Simulation summary

At the HSE level, triclinic AuPd4Mn (No. 2) shows a DOS near EF (about ±0.4 eV) of 0.419 states/eV per atom and a maximum local spin moment of 4.462 Bohr magnetons. According to r²SCAN+rVV10, orthorhombic Cr3WNb4N4 (No. 38) (-0.5% [100] uniaxial strain) has a DOS near EF (about ±0.4 eV) of 0.346 states/eV per atom. At the AM05 level, MgCu2O3 (Pmmn) (+4.5% shear strain between [100] and [001]) shows a DOS near EF (about ±0.4 eV) of 0.371 states/eV per atom, a strain energy per atom of 3.494 meV/atom and a shearing stress of 2.523 GPa. At the GGA-PBEsol level, orthorhombic Ni2CoMn (No. 47) (under biaxial strain of -0.75% in the (001) plane) shows a DOS near EF (about ±0.4 eV) of 1.278 states/eV per atom, a maximum local spin moment of 2.804 Bohr magnetons, a strain energy per atom of 1.655 meV/atom and a mean in-plane stress (negative in compression) of -3.287 GPa.